DFT results

Calculations on glaserite-type Rb3LuP2O8 with r2SCAN yield an average volume of rubidium atoms by Bader partitioning of 24.7 Å³, an average volume of lutetium atoms by Bader partitioning of 11.8 Å³, an average volume of phosphorus atoms by Bader partitioning of 2.7 Å³ and an average volume of oxygen atoms by Bader partitioning of 16.5 Å³.
Calculations on C17H11NdO11 (No. 2) with r²SCAN+rVV10 yield an average volume of neodymium atoms by Bader partitioning of 15.9 Å³, an average volume of hydrogen atoms by Bader partitioning of 4.7 Å³, an average volume of carbon atoms by Bader partitioning of 8.6 Å³ and an average volume of oxygen atoms by Bader partitioning of 15.8 Å³.
Calculations on Ra(OH)2·3H2O (No. 62) with r²SCAN+rVV10 yield an average volume of radium atoms by Bader partitioning of 28.2 Å³, an average volume of oxygen atoms by Bader partitioning of 17.6 Å³ and an average volume of hydrogen atoms by Bader partitioning of 1.7 Å³.
With r2SCAN, we obtain for ZnFr2F6 (No. 225) an average volume of francium atoms by Bader partitioning of 39.3 Å³, an average volume of zinc atoms by Bader partitioning of 6.7 Å³ and an average volume of fluorine atoms by Bader partitioning of 16.0 Å³.